Computed values

formula	symmetry	functional	remark	formation energy [eV per atom]
Ga3InN4	#25	PET-OMat-S (machine-learned potential)	-	-0.34
Al4GaAs2Sb3	#119	GGA-PBEsol	-	-0.18
PbSiCSn	#160	GGA-PBEsol	-	0.62
SrZnSi3	I4mm	GGA-PBEsol	-	-0.24
In5As2Sb3	#44	r²SCAN	-	-0.29
Pb5Si3	P-43m	PET-OMat-S (machine-learned potential)	-	0.44
AgCu3Ti2	#187	PET-OMAD-S (machine-learned potential)	-	-0.05
Pt3Nb2Ta	#123	r²SCAN	-	-0.70
ScRuZn2	I4/mmm	HSE	doubtful: it includes the strain energy of another functional's geometry	-0.47
AlCuSi2O6	#155	SevenNet-0 (machine-learned potential)	-	-2.01
In2CuTi2Zr	#139	HSE	-	-0.17
NiPt2W	#119	HSE	-	-0.19